Simulation summary

## aqueous Ga–N cleavage intermediate of Ga(OH)2(H2O)-NHGa(OH)2(H2O) (cluster model for GaN) with NH3 as the attacking reagent, 3 further explicit waters, etchant at 1 mol/L, a path on which the metal first binds the new group; at this point: with the bond whole and a new group other than water on the metal
ωB97M-V/SMD//B3LYP-D4 results
Wiberg bond order (WBO) of the gallium–nitrogen bond to the leaving group: 0.50

## substitutional Co on the Si sublattice at the (211) twin boundary in C11b MoSi2, one solute atom per 0.85 nm²
PBEsol results
remark: not checked against measurements; the solute relaxes over 1 Å off that site
min E_seg vs. substitutional solute in bulk MoSi2 (E_seg < 0: segregation favored): -2.43 eV

## copper dialuminide (I4/mcm), substitutional-interstitial Mn-H pair (Mn on the Cu site), θ phase structure, 96-site supercell
r2SCAN results
remark: not checked against measurements; the functionals find different magnetic states; only an order of magnitude, with no vibrational entropy
log10 of the equilibrium association constant K = [XY]/([X][Y]) in dilute solution at 100 °C (pair and free-solute concentrations per host atom): 1.8
log10 of the equilibrium association constant K = [XY]/([X][Y]) in dilute solution at 400 °C (pair and free-solute concentrations per host atom): 1.6

## the reaction CH3OH* → CH3O* + H* on Ru(10-15) precovered with 8.9 CO per nm², 1.35 nm² cell
r2SCAN+rVV10//rev-vdW-DF2 results
remark: not checked against measurements; the layer rearranges into a higher form than its reference, and a lower one may exist; the search may have missed a lower arrangement of the layer
ΔE_rxn (species adsorbed separately): -0.36 eV

## Mg1 Se2 Zn1 (P-4m2), Mn interstitial (Mn_i), an ordered alloy
r2SCAN+rVV10 with HSE06 band edges results
remark: a lower state may be missing
highest stable defect charge state: 2 e
lowest value of q among the stable charge states: 0.00 e

## bare (0001) surface of hexagonal La2O3, reaction La* + TiF4(g) → [1 Ti in La's place, with 1 F adsorbed]* + LaF3(g) at a top La atom (originally bonded to 6 O), 1.20 nm² cell
rev-vdW-DF2//r2SCAN+rVV10 results
remark: not checked against measurements
reaction energy ΔE of the surface conversion: 0.25 eV

## α-quartz silicon(IV) oxide (P3221), Tc at the Si position (Tc_Si), net spin 4 μB at charge -1 and 3 μB at charge -2
r2SCAN results
remark: such values missed their lab check
Franck–Condon energy E_FC in final charge state -1, from the ground-state geometry of initial charge state -2: 1.07 eV
Huang–Rhys factor on the q = -1 potential energy surface, starting from the q = -2 structure: 37
1D effective phonon energy ħΩ, charge -1, -1/-2 CCD: 22 meV
Franck–Condon energy E_FC in final charge state -2, from the ground-state geometry of initial charge state -1: 1.06 eV
Huang–Rhys factor on the q = -2 potential energy surface, starting from the q = -1 structure: 34
1D effective phonon energy ħΩ, charge -2, -1/-2 CCD: 24 meV

## inverse spinel dizinc stannate (P4122), W at the Sn position (W_Sn)
DD-RSH-CAM results
remark: a further charge may be stable
highest stable defect charge state: 2 e
lowest value of q among the stable charge states: 0.00 e

## aluminium antimonide, C interstitial (C_i)
r2SCAN+rVV10 with HSE06 band edges results
remark: a lower state may be missing; a charge may not be stable; unreliable, as a larger cell changes the relaxation energy greatly
Franck–Condon relaxation energy on hole trapping by the -1 charge state: 0.35 eV

## amorphous Ga-Zn mixed oxide with a molar Ga-to-Zn ratio of 2:1, Ga atom (neighbours O at 1.92, 1.92, 1.94 and 2.04 Å; H at 1.67 Å; nearest metal Ga at 2.72 Å; 1.67 Å from the defect) at an O vacancy holding one H (charge 0; as H on metal; the missing O was bonded to 2 Ga and 2 Zn; nearest metals Ga at 1.8 Å, Ga at 2.0 Å, Zn at 2.1 Å, Zn at 2.7 Å and Zn at 2.8 Å)
r2SCAN results
remark: not checked against measurements; a learned potential made the glass; this method's Ga and In couplings were 30 to 70% too small in two measured radicals; the isotropic part lacks core polarization; this form is never the stable one in HSE06
Fermi contact term of the ⁶⁹Ga nucleus: -92.0 MHz
principal hyperfine parameter A_ii(⁶⁹Ga), smallest by absolute value: -73.0 MHz
principal value of A(⁶⁹Ga) with the second-largest magnitude: -100 MHz
⁶⁹Ga hyperfine principal value (largest in magnitude): -104 MHz

## sapphire (aluminum(III) oxide), N interstitial (N_i), charge +3, no free-carrier scattering, 1e20 defects/cm³
HSE06 (partly with r2SCAN force constants) + T-matrix and Boltzmann transport results
remark: the same calculation in r2SCAN missed its lab check on dopants that give free carriers; the defect's scattering is probably a little low
⟨τ_ph-def⁻¹⟩ at 2 THz (IFC perturbation only): 2.0 ns⁻¹
⟨τ_ph-def⁻¹⟩ at 3 THz (IFC perturbation only): 11 ns⁻¹
⟨τ_ph-def⁻¹⟩ at 4 THz (IFC perturbation only): 44 ns⁻¹
⟨τ_ph-def⁻¹⟩ at 6 THz (IFC perturbation only): 300 ns⁻¹
⟨τ_ph-def⁻¹⟩ at 8 THz (IFC perturbation only): 270 ns⁻¹
⟨τ_ph-def⁻¹⟩ at 12 THz (IFC perturbation only): 250 ns⁻¹

## hydroxylated (001) surface of anatase TiO2 with 4.7 terminal OH groups per nm², Cl atom (bonded to Mo) of intact adsorbed MoO2Cl2, coverage 0.78 per nm²
HSE06 ΔSCF on r2SCAN+rVV10 geometries results
remark: not checked against measurements; the real surface's full reconstruction is left out
Cl 2p3/2 binding energy shift relative to Cl bonded to Mo in gas-phase MoO2Cl2: -1.49 eV

## clean (111) surface of iridium, O atom (bonded to H and C, and to Ir of the surface) of intact adsorbed tBuOH, coverage 0.98 per nm²
r2SCAN on r2SCAN+rVV10 geometries results
ground-state partial charge on O from Bader analysis: -1.14 e
Bader charge on O in the core-hole state, including the charge of the hole: -0.81 e
increase in the adsorbate's Bader electron population with the core hole (an overestimate of the charge transfer): 0.40

## magnesium at the Σ5 (210)[001] symmetric tilt grain boundary in fcc aluminum, one solute atom per 0.89 nm²
RPBE results
remark: only its sign in r2SCAN was checked against measurements
free-surface minus interface segregation energy per solute atom (Rice-Wang, negative = embrittling), with the solute at its as-cleaved surface site: 0.02 eV

## nickel (Fm-3m), in shear on (001) along [110], other stresses relaxed
PBEsol results
remark: past the first instability in PBEsol
lowest vibrational frequency of a small supercell strained 17.5% in shear (rigid translations removed, imaginary shown as negative): -1.26 THz
lowest vibrational frequency of a small supercell strained 21% in shear (rigid translations removed, imaginary shown as negative): -2.45 THz

## trinickel silicide (Pm-3m), Bi diffusing by the vacancy mechanism, starting from Bi on Ni's site and a vacancy of Ni, whose lowest pair has Bi moved to Si's site
r2SCAN results
remark: not checked against measurements; the host rearranges differently round the pair and the lone vacancy
vacancy–solute binding energy, positive for attraction: 1.90 eV

## the aqueous oxidation of the Si-Si bond of SiH2-Si on an edge of a ten-atom cage cut from silicon and capped with H, as on a (100) face (a cluster model of silicon) by ClO⁻, 3 further explicit waters, etchant at 1 mol/L, multistep oxidation
ωB97M-V/C-PCM//B3LYP-D4 results
remark: this method missed its lab check; the change with temperature is unreliable; only the oxidant's O transfer was searched, and its Cl transfer may be much faster
common logarithm of the transition-state theory (TST) rate per bond per second in 1 molar etchant at 80 °C: 2.7

## vapour-phase ligand metathesis PtH(CH3)(1,5-C8H12) + AlH3 → PtH2(1,5-C8H12) + AlH2(CH3), cod: 1,5-cyclooctadiene
ωB97M-V on a saddle from the learned potential OrbMol-v2 results
remark: not checked against measurements; DFT didn't confirm this saddle
electronic energy of the transition state for step 2 of 2 on the singlet pathway relative to the separated reactants: -93.7 kJ/mol

## the aqueous cleavage of the Ge-Si bond of GeH2F-SiH3 (a cluster model of SiGe) by water, 3 further explicit waters, in pure water, direct path with no adduct
ωB97M-V/SMD//B3LYP-D4 results
remark: this method missed its lab check; ωB97M-V's barriers for Ge and SiGe are far above those from measured etch rates
Δ‡G at 25 °C (greatest increase from the reactants or any preceding local minimum): 166.1 kJ/mol
log₁₀(k_TST/s⁻¹) per bond (pure H₂O, 25 °C): -16.3

## thermal ALD of NiSi on Ni/Si-terminated NiSi(010) (axes b < a < c) from Ni(acac)2, then SiH3Cl, doses: 10 Pa for 2 s then 100 Pa for 10 s, with 5 s purges, acac: acetylacetonate
a mean-field microkinetic model on rev-vdW-DF2 (worse than guessing on published processes) results
remark: this model missed its lab check; the precursor already loosens a ligand as it lands; the model has no sink for the precursor's carbon, so any that stays limits growth; saturation is unsure, as dense layers rebuild the surface; no growth of NiSi, with solid SiC favoured; that may be false, as this functional puts deposition too far uphill
net Ni deposition per ALD cycle at 200 °C: 0.00 atoms/nm²
net Si deposition per ALD cycle at 200 °C: 0.00 atoms/nm²
net Ni deposition per ALD cycle at 300 °C: 0.00 atoms/nm²
net Si deposition per ALD cycle at 300 °C: 0.00 atoms/nm²

## monoclinic gallium sesquioxide, Ta at the Ga position (Ta_Ga), charge +1, spin 1/2, on the Ga site with 6 O at a mean 2.00 Å, about Cs symmetry, nucleus: Ga with 4 O at 1.82 to 1.90 Å, 3.38 Å from the atom with the most spin
DD-PBE0 on HSE06 geometries results
remark: sensitive to the k-mesh
⁶⁹Ga quadrupolar coupling constant C_Q: 21.9 MHz
spin-up minus spin-down electron count in the atom's Voronoi cell: 0.001 electrons

## amorphous In-Ga mixed oxide with a molar In-to-Ga ratio of 3:1, Ga atom (bonded to 5 O; 2.49 Å from the defect) at an O vacancy holding one H (charge -1; as H on metal; the missing O was bonded to 3 In and 1 Ga; nearest metals In at 2.1 Å, In at 2.2 Å, Ga at 2.5 Å, In at 2.7 Å and In at 3.6 Å)
HSE06 on r2SCAN geometries results
remark: such values missed their lab check; a learned potential made the glass; it may ionize in a larger cell; metals trap two of the electrons, and in HSE06 such forms are almost never as stable as charge +1
⁷¹Ga NMR quadrupolar coupling parameter C_Q: 38.1 MHz

## Ru(CO)3(ads) → Ru(CO)2(ads) + CO(ads) on mixed-terminated (Al/Ru) RuAl(110)
r2SCAN+rVV10//rev-vdW-DF2 results
remark: this method puts whole depositions too far uphill; the slab's lower magnetic state isn't used
ΔE_rxn (species adsorbed separately): -0.16 eV

## unpassivated InP(110) surface, etch step *PH2 + *PH → *P + PH3(g) (PH3 forming from PH2 and a neighbouring PH; once the site has reacted with 3 HCl), 1.47 nm² cell
r2SCAN+rVV10 results
remark: the reference surface relaxed to a lower form; the saddle covers only a later part of the step
P-H separation at the saddle point (bond formed in the reaction): 1.73 Å
P-H separation at the saddle point (bond broken in the reaction): 1.73 Å
P-In interatomic distance at the saddle point, shorter of two bonds the reaction breaks: 2.57 Å
P-In distance at the transition state, a bond that the reaction breaks, longer of two: 4.66 Å
lower bound on ν‡, the imaginary frequency at the saddle point: 748 1/cm

## amorphous In-Ga oxide (In:Ga = 1:1), Ga atom (bonded to 5 O; 3.17 Å from the defect) at an O vacancy (charge +2; the missing O was bonded to 1 In and 2 Ga; nearest metals Ga at 1.7 Å, Ga at 1.8 Å, In at 2.1 Å, Ga at 2.9 Å and Ga at 3.2 Å)
r2SCAN results
remark: not checked against measurements; a learned potential made the glass; includes a lasting rearrangement of the glass; without the cell's charged background, about 0.2 eV higher per unit of positive charge; with the core hole its sign may differ
initial-state Ga 1s binding energy relative to the average for gallium in the defect-free film: 0.15 eV
ΔE_B(Ga 1s, initial state) with respect to the same site in the defect-free cell: -0.09 eV

## gallium monoarsenide (F-43m), ordered alloy with germanium at a site fraction x = 1/8 on the gallium sublattice, neutral Ga7GeAs8 cell of symmetry F-43m, in shear on (111) along [11-2], other stresses relaxed
r2SCAN results
strain normal to the shear plane at 42% shear strain: -1.5 %
strain normal to the shear plane at 45.5% shear strain: -2.1 %
strain normal to the shear plane at 49% shear strain: -2.7 %

## Ge(110), with one F on each top Ge atom, etch step (*Ge)GeF3 + HF(g) → *GeH + GeF4(g) (HF breaking the last Ge-Ge back bond; once the site has reacted with 2 F2), 1.36 nm² cell
rev-vdW-DF2//r2SCAN+rVV10 results
remark: not checked against measurements
initial-state adsorption energy E_ad (negative for binding): -0.20 eV

## bixbyite diindium trioxide, Os at the In position (Os_In), charge +1, spin 1, on the In site with 6 O at a mean 2.18 Å, about Ci symmetry, nucleus: Os with 6 O at 1.99 to 2.05 Å, part of the defect and with the most spin
HSE06 results
spin-up minus spin-down electron count in the atom's Voronoi cell: 1.548 electrons
s-projected spin magnetization within the atom's PAW sphere: 0.083 electrons
site-projected net spin of p character (PAW sphere): 0.012 electrons
integrated d spin density inside the atomic PAW sphere: 1.544 electrons
atomic f spin population ρ_f (PAW sphere): -0.010 electrons

## tungsten silicide (I4/mmm), Ga diffusing by the vacancy mechanism, on Si's site, paired with a vacancy of Si
RPBE on r2SCAN geometries results
remark: not checked against measurements; may not be converged with the cell's size
vacancy–solute binding energy, positive for attraction: -0.11 eV

## lone Fe adatom at a square-microfaceted A step on Os(0001)
RPBE results
remark: the same calculation in r2SCAN+rVV10 missed its lab check on barriers
E_d on the upper terrace (hop mechanism): 0.297 eV
ledge diffusion barrier, hopping at the foot of the step: 0.836 eV
step-down diffusion barrier via the hopping mechanism, relative to the upper-edge site: 0.479 eV
saddle-point energy for hopping down the step relative to the terrace-diffusion saddle point: 0.200 eV

## fluorinated (111) surface of cubic bixbyite Y2O3, 3.1 F atoms/nm², reaction Y* + F* + HI(g) → YI* + HF(g) at a top Y atom (originally bonded to 3 O and 3 F), 1.94 nm² cell
r2SCAN+rVV10 results
remark: not checked against measurements; a state may be metastable
reaction energy of the ligand uptake step: 0.07 eV

## CaF2(111), reaction CaBr* + F* + SiBr4(g) → CaBr2* + SiFBr3(g) at a top Ca atom (originally bonded to 7 F), 1.52 nm² cell
rev-vdW-DF2//r2SCAN+rVV10 results
remark: not checked against measurements; a state may be metastable
reaction energy of the ligand uptake step: -0.51 eV